Compound  System  Method  Remark  NQCC C_Q for Ga-71 [MHz]  EFG asymmetry parameter η
amorphous Ga-Zn oxide (Ga:Zn = 5:1)  Ga atom (bonded to 5 O; to 4 O without the defect; 3.80 Å from the defect) at an O vacancy with one H 2.0 Å away (charge -1; as H on metal; the missing O was bonded to 3 Ga; the metals nearest to the vacant site are Ga at 1.2 Å, Ga at 1.5 Å, Ga at 2.9 Å, Ga at 3.3 Å and Ga at 3.5 Å)  r2SCAN meta-GGA  such values missed their lab check; a learned potential made the glass; metals trap two of the electrons; includes a lasting rearrangement of the glass  17.8  0.48